First-principles data

[LAK on r2SCAN geometries] hexagonal wurtzite-phase CdS, space group P6₃mc (No. 186), with Al on 6.25% of the Cd sites (1.2×10^21 cm^-3), ordered doping with neutral centers, lattice parameters constrained to undoped r2SCAN+rVV10 values, excluding spin-orbit coupling (remark: not checked against measurements; the Fermi level is uncertain): electron Fermi energy referenced to the conduction band edge = 1.251 eV
[LAK on r2SCAN geometries] rutile GeO2 (P42/mnm) with Cl on 3.12% of the O sites (2.2×10²¹ cm⁻³), periodic array of neutral dopants, at the undoped r2SCAN lattice, no spin-orbit coupling (remark: not checked against measurements): ε_F − ε_c for rigid undoped-host bands at matched electron concentration = 1.546 eV, Fermi-level density of states N(E_F) for the same number of electrons in rigid host bands = 3e+21 per eV per cm³
[TASK on r2SCAN geometries] Hf-doped Zn2SnO4 (P4122), 6.25% Hf_Zn, 1.5×10²¹ cm⁻³, periodic neutral impurity centers of point group 2, first coordination shell of 6 O, pristine r2SCAN lattice vectors, non-SOC calculation (remark: not checked against measurements; another form is close in energy, and other methods may prefer it): electron Fermi energy (E_F − E_c) with the donors replaced by host atoms and their electrons compensated by jellium = 1.841 eV
[TASK on r2SCAN geometries] F-43m phase of GaP with Te-for-P substitution at 6.25% of the P positions (doping level 1.5×10²¹ cm⁻³), neutral dopants arranged periodically, fixed undoped r2SCAN cell, without spin-orbit interaction (remark: not checked against measurements; the sampled k-points may miss some valleys): electron Fermi energy referenced to the conduction band edge = 0.396 eV
[TASK on r2SCAN geometries] BAs (F-43m) with S replacing 1.56% of the As atoms (5.7×10²⁰ cm⁻³), neutral dopants arranged periodically, fixed undoped r2SCAN cell, without spin-orbit interaction (remark: not checked against measurements): electron Fermi energy (E_F − E_c) with the donors replaced by host atoms and their electrons compensated by jellium = 0.205 eV
[TASK on r2SCAN geometries] hexagonal wurtzite-phase CdSe, space group P6₃mc (No. 186), with I on 6.25% of the Se sites (1.1×10^21 cm^-3), ordered doping with neutral centers, lattice parameters constrained to undoped r2SCAN+rVV10 values, excluding spin-orbit coupling (remark: not checked against measurements): electron Fermi energy (E_F − E_c) with the donors replaced by host atoms and their electrons compensated by jellium = 1.375 eV
[LAK on r2SCAN geometries] ZnO:Mo (P6₃mc) with [Mo] = 5.9×10²⁰ cm⁻³ (1.39% of Zn sites), ordered doping, neutral 3m-symmetry centers, lattice parameters constrained to undoped r2SCAN values, excluding spin-orbit coupling (remark: not checked against measurements): ε_F − ε_c for rigid undoped-host bands at matched electron concentration = 1.181 eV, Fermi-level density of states N(E_F) for the same number of electrons in rigid host bands = 2e+21 per eV per cm³
[LAK on r2SCAN geometries] F-43m phase of GaP with Se-for-P substitution at 6.25% of the P positions (doping level 1.5×10²¹ cm⁻³), neutral dopants arranged periodically, fixed undoped r2SCAN cell, without spin-orbit interaction (remark: not checked against measurements; the sampled k-points may miss some valleys): electron Fermi energy (E_F − E_c) with the donors replaced by host atoms and their electrons compensated by jellium = 0.306 eV
[TASK on r2SCAN geometries] InSb (F-43m) with S replacing 6.25% of the Sb atoms (9.0×10²⁰ cm⁻³), ordered doping with neutral centers, lattice parameters constrained to undoped r2SCAN+rVV10 values, excluding spin-orbit coupling (remark: not checked against measurements): ε_F − ε_c for rigid undoped-host bands at matched electron concentration = 1.122 eV, Fermi-level density of states N(E_F) for the same number of electrons in rigid host bands = 4.5e+21 per eV per cm³
[r2SCAN] cubic SrTiO3 (Pm-3m) with La on 12.5% of the Sr sites (2.1×10²¹ cm⁻³), periodic array of neutral dopants, at the undoped r2SCAN lattice, no spin-orbit coupling (remark: not checked against measurements; forms that distort the whole host were lower): electron Fermi energy referenced to the conduction band edge = 0.219 eV
[LAK on r2SCAN geometries] In2O3 (Ia-3) doped with bromine to 9.5×10²⁰ cm⁻³ (2.08% of the oxygen sites), neutral dopants arranged periodically, fixed undoped r2SCAN cell, without spin-orbit interaction (remark: not checked against measurements): electron Fermi energy (E_F − E_c) with the donors replaced by host atoms and their electrons compensated by jellium = 1.174 eV
[LAK on r2SCAN geometries] cubic SrTiO3 (Pm-3m) with F on 1.23% of the O sites (6.2×10²⁰ cm⁻³), periodic array of neutral dopants, at the undoped r2SCAN lattice, no spin-orbit coupling (remark: not checked against measurements; forms that distort the whole host were lower): ε_F − ε_c for rigid undoped-host bands at matched electron concentration = 0.108 eV, Fermi-level density of states N(E_F) for the same number of electrons in rigid host bands = 9.5e+21 per eV per cm³
[LAK on r2SCAN geometries] In-doped MgZnO2 (Pmc2₁), 12.5% In_Mg, 2.6×10²¹ cm⁻³, neutral dopants arranged periodically in an ordered alloy, fixed undoped r2SCAN cell, without spin-orbit interaction (remark: not checked against measurements): ε_F − ε_c for rigid undoped-host bands at matched electron concentration = 1.553 eV, Fermi-level density of states N(E_F) for the same number of electrons in rigid host bands = 3.4e+21 per eV per cm³
[r2SCAN] S-doped 3C-SiC (F-43m) with 3.12% of the C sites substituted (1.5×10²¹ cm⁻³), neutral dopants arranged periodically, fixed undoped r2SCAN cell, without spin-orbit interaction (remark: not checked against measurements): ε_F − ε_c for rigid undoped-host bands at matched electron concentration = 0.960 eV, Fermi-level density of states N(E_F) for the same number of electrons in rigid host bands = 5.6e+21 per eV per cm³
[HSE06 on r2SCAN geometries] α-Ga2O3 (R-3c) containing 2.6×10²¹ cm⁻³ substitutional Ge on Ga sites (6.25% site fraction), neutral dopants arranged periodically, fixed undoped r2SCAN cell, without spin-orbit interaction (remark: not checked against measurements): electron Fermi energy referenced to the conduction band edge = 1.854 eV
[HSE06 on r2SCAN geometries] In2O3 (Ia-3) doped with phosphorus to 9.5×10²⁰ cm⁻³ (3.12% of the indium sites), periodic neutral impurity centers of point group 2, first coordination shell of 6 O, pristine r2SCAN lattice vectors, non-SOC calculation (remark: not checked against measurements): electron Fermi energy referenced to the conduction band edge = 1.743 eV
[r2SCAN on r2SCAN+rVV10 geometries] 2H-WSe2 (P63/mmc) with Cl on 6.25% of the Se sites (2.0×10²¹ cm⁻³), bulk layered crystal, periodic array of neutral dopants, at the undoped r2SCAN+rVV10 lattice, no spin-orbit coupling (remark: not checked against measurements; the sampled k-points may miss some valleys): electron Fermi energy (E_F − E_c) with the donors replaced by host atoms and their electrons compensated by jellium = 0.291 eV
[HSE06 on r2SCAN geometries] rutile GeO2 (P42/mnm) with Cl on 2.08% of the O sites (1.5×10²¹ cm⁻³), periodic array of neutral dopants, at the undoped r2SCAN lattice, no spin-orbit coupling (remark: not checked against measurements): electron Fermi energy referenced to the conduction band edge = 1.318 eV
[r2SCAN] Ta-substituted rutile GeO2 (P42/mnm) ([Ta] = 2.2×10²¹ cm⁻³, 6.25% of Ge sites), neutral dopants arranged periodically, fixed undoped r2SCAN cell, without spin-orbit interaction (remark: not checked against measurements; dopant states pin the Fermi level, so the carrier count is an estimate): electron Fermi energy referenced to the conduction band edge = 0.368 eV
[TASK on r2SCAN geometries] Zn2SnO4 (P4122) with 1.56% of the O atoms replaced by F (7.7×10²⁰ cm⁻³), q = 0 dopants repeated periodically, site bonded to 3 Zn and 1 Sn, r2SCAN lattice constants of the undoped host, site point group 1, spin-orbit omitted (remark: not checked against measurements; another form is close in energy, and other methods may prefer it): electron Fermi energy (E_F − E_c) with the donors replaced by host atoms and their electrons compensated by jellium = 0.893 eV
[TASK on r2SCAN geometries] GaSb (F-43m) with Sn replacing 3.12% of the Ga atoms (5.5×10²⁰ cm⁻³), ordered doping with neutral centers, lattice parameters constrained to undoped r2SCAN+rVV10 values, excluding spin-orbit coupling (remark: not checked against measurements): ε_F − ε_c for rigid undoped-host bands at matched electron concentration = 0.546 eV, Fermi-level density of states N(E_F) for the same number of electrons in rigid host bands = 2.8e+21 per eV per cm³
[r2SCAN] cubic SrTiO3 (Pm-3m) with F on 2.08% of the O sites (1.0×10²¹ cm⁻³), periodic array of neutral dopants, at the undoped r2SCAN lattice, no spin-orbit coupling (remark: not checked against measurements; forms that distort the whole host were lower): electron Fermi energy (E_F − E_c) with the donors replaced by host atoms and their electrons compensated by jellium = 0.153 eV
[TASK on r2SCAN geometries] GaSb (F-43m) with Sn replacing 1.56% of the Ga atoms (2.7×10²⁰ cm⁻³), ordered doping with neutral centers, lattice parameters constrained to undoped r2SCAN+rVV10 values, excluding spin-orbit coupling (remark: not checked against measurements): ε_F − ε_c for rigid undoped-host bands at matched electron concentration = 0.431 eV, Fermi-level density of states N(E_F) for the same number of electrons in rigid host bands = 2e+21 per eV per cm³
[LAK on r2SCAN geometries] BAs (F-43m) with Sn replacing 1.56% of the B atoms (5.7×10²⁰ cm⁻³), neutral dopants arranged periodically, fixed undoped r2SCAN cell, without spin-orbit interaction (remark: not checked against measurements): electron Fermi energy referenced to the conduction band edge = 0.159 eV